formula  space group  system  theory  remark  result
Ca2Hg3Si  R-3m  -  DFT (PBE)  -  density of states N(E) averaged over approximately EF ± 0.2 eV 0.509 states/eV per atom
WTiO4  Cmmm  +2% biaxial strain in the (010) plane  DFT (PBEsol)  -  density of states N(E) averaged over approximately EF ± 0.2 eV 0.639 states/eV per atom; energy difference ΔE with respect to the unstrained lattice 16.33 meV per atom; half-trace of the in-plane stress tensor (compression negative) 11.58 GPa
Al6CuPt2  I4/mmm  (001) biaxial strain, ε = +1.5%  revPBE  -  density of states N(E) averaged over approximately EF ± 0.2 eV 0.366 states/eV per atom
Co3YB2  P6/mmm  -  WC  -  density of states N(E) averaged over approximately EF ± 0.2 eV 0.550 states/eV per atom
Ga4InP2Sb3  R3m  (0001) biaxial strain, ε = +1.5%  DFT (r2SCAN)  -  density of states N(E) averaged over approximately EF ± 0.2 eV 0.025 states/eV per atom
Ga2Hg2SSe3  -  nanosheet, keeping the In2Ga2SSe3 lattice  DFT (PBEsol)  -  density of states N(E) averaged over approximately EF ± 0.2 eV 0.574 states/eV per atom
NbTaN  P4/nmm  uniaxial strain ∥ [110]: -0.8%  DFT (PBEsol)  -  density of states N(E) averaged over approximately EF ± 0.2 eV 0.556 states/eV per atom; energy difference ΔE with respect to the unstrained lattice 1.050 meV per atom; uniaxial stress σ (positive in tension) -3.188 GPa
Mo2VZrSi4  Pmm2  keeping the ZrTiMo2Si4 lattice  DFT (PBEsol)  -  density of states N(E) averaged over approximately EF ± 0.2 eV 0.587 states/eV per atom
Al4C2Sn  R3m  -  r2SCAN+rVV10  -  density of states N(E) averaged over approximately EF ± 0.2 eV 0.224 states/eV per atom
Zr3Hf3C4  P3m1  -  DFT (r2SCAN)  -  density of states N(E) averaged over approximately EF ± 0.2 eV 0.228 states/eV per atom
AgAuO  F-43m  -  DFT (LDA)  -  density of states N(E) averaged over approximately EF ± 0.2 eV 1.043 states/eV per atom; average Fermi velocity 1.413 10⁵ m/s
MoNbCN  P3m1  uniaxial strain ∥ [0001]: +1%  DFT (LDA)  -  density of states N(E) averaged over approximately EF ± 0.2 eV 0.373 states/eV per atom; average Fermi velocity 3.222 10⁵ m/s
PdSi  Pm-3m  -  DFT (r2SCAN)  -  density of states N(E) averaged over approximately EF ± 0.2 eV 0.310 states/eV per atom; average Fermi velocity 9.599 10⁵ m/s; polycrystalline shear modulus in the Voigt-Reuss-Hill approximation 25.25 GPa; Young's modulus E in the Hill approximation 72.09 GPa; energy relative to the P213 phase 124.3 meV per atom; isotropic Poisson ratio (VRH) 0.428
CuCa2O2Br2  -  nanosheet  DFT (PBEsol)  -  density of states N(E) averaged over approximately EF ± 0.2 eV 0.118 states/eV per atom
MgHfHg6  P-6m2  -  DFT (r2SCAN)  -  density of states N(E) averaged over approximately EF ± 0.2 eV 0.460 states/eV per atom
TaTe2  R-3m  +3% uniaxial strain along [11-20]  PBE+D3(BJ)  -  density of states N(E) averaged over approximately EF ± 0.2 eV 0.638 states/eV per atom; average Fermi velocity 4.890 10⁵ m/s; energy difference ΔE with respect to the unstrained lattice 6.542 meV per atom; uniaxial stress σ (positive in tension) 2.741 GPa
Al7Ni  Cmmm  -  DFT (PBEsol)  doubtful: the k-mesh, or the interpolation on it, may be too coarse  density of states N(E) averaged over approximately EF ± 0.2 eV 0.388 states/eV per atom
GeSiSb2Cl2  Pmm2  -  PBE+D3(BJ)  doubtful  density of states N(E) averaged over approximately EF ± 0.2 eV 0.403 states/eV per atom
MoW2ZrN4  P2/m  uniaxial strain ∥ [100]: +1.6%  DFT (PBE)  doubtful: the k-mesh, or the interpolation on it, may be too coarse  density of states N(E) averaged over approximately EF ± 0.2 eV 0.422 states/eV per atom
hcp Pb  P63/mmc  -  DFT (r2SCAN)  -  density of states N(E) averaged over approximately EF ± 0.2 eV 0.539 states/eV per atom
Janus MoSSe  -  keeping the GeSSe lattice  WC  doubtful  density of states N(E) averaged over approximately EF ± 0.2 eV 0.417 states/eV per atom
WTaS4  P-6m2  -  rev-vdW-DF2  -  density of states N(E) averaged over approximately EF ± 0.2 eV 0.395 states/eV per atom
Li2F  P-3m1  +1.6% uniaxial strain along [11-20]  DFT (PBE)  doubtful  density of states N(E) averaged over approximately EF ± 0.2 eV 0.137 states/eV per atom
rock-salt YAs  Fm-3m  -  AM05  -  density of states N(E) averaged over approximately EF ± 0.2 eV 0.115 states/eV per atom; polycrystalline shear modulus in the Voigt-Reuss-Hill approximation 55.87 GPa; Young's modulus E in the Hill approximation 137.1 GPa; elastic stiffness constant C11 202.1 GPa; elastic stiffness constant C12 24.55 GPa; elastic stiffness constant C44 40.61 GPa
NbS2  P-3m1  (0001) biaxial strain, ε = +1%  optB88-vdW  -  density of states N(E) averaged over approximately EF ± 0.2 eV 0.668 states/eV per atom; average Fermi velocity 4.064 10⁵ m/s; energy difference ΔE with respect to the unstrained lattice 2.465 meV per atom; half-trace of the in-plane stress tensor (compression negative) 1.780 GPa
PtFeB2  Imma  -  DFT (PBEsol)  -  density of states N(E) averaged over approximately EF ± 0.2 eV 0.544 states/eV per atom; spin polarisation of the electronic states near the Fermi level -51.11 %; maximum spin magnetic moment on a single atom 0.759 μB
HAuO2  Pmn21  under 10 GPa  DFT (PBE)  -  density of states N(E) averaged over approximately EF ± 0.2 eV 0.380 states/eV per atom
AlB2-type ZrB2  -  -  DFT (PBEsol)  -  density of states N(E) averaged over approximately EF ± 0.2 eV 0.098 states/eV per atom
NiVSi4  R-3m  -  DFT (PBE)  -  density of states N(E) averaged over approximately EF ± 0.2 eV 0.573 states/eV per atom
NbTiO4  Cmmm  uniaxial strain ∥ [100]: -1.5%  DFT (PBEsol)  -  density of states N(E) averaged over approximately EF ± 0.2 eV 0.578 states/eV per atom; energy difference ΔE with respect to the unstrained lattice 3.702 meV per atom; uniaxial stress σ (positive in tension) -7.084 GPa
CoPtRuMn  P4mm  keeping the MnFePtCo lattice  DFT (PBE)  -  density of states N(E) averaged over approximately EF ± 0.2 eV 1.235 states/eV per atom; average Fermi velocity 2.270 10⁵ m/s; spin polarisation of the electronic states near the Fermi level -5.24 %; maximum spin magnetic moment on a single atom 3.283 μB
Al5CuW2  P4/mmm  +1.6% biaxial strain parallel to (110), zero out-of-plane strain  SCAN  doubtful  density of states N(E) averaged over approximately EF ± 0.2 eV 0.102 states/eV per atom